First-principles data

Task: estimate the DFT (r2SCAN) result for Ba3Tb2O5Cl2 (I4/mmm).
Answer: field gradient Vzz (Cl) 0.92 ×10²¹ V/m², field gradient's asymmetry (Cl) 0.00, quadrupole coupling size (Cl) 1.82 MHz and highest NQR line (Cl) 0.909 MHz

Task: estimate the DFT (r2SCAN) result for Sr2Mg3Al (R-3m).
Answer: wavelength (dip in reflectance) 390 nm and reflectance (dip in reflectance) 49 %